Computed values

Q: What does r2SCAN give for the (001) GdFe2Si2 surface in I4/mmm (outermost layer a half layer of Gd, subsurface Si)?
A: The mean of the two principal surface stresses (tension positive) is 1.8 N/m.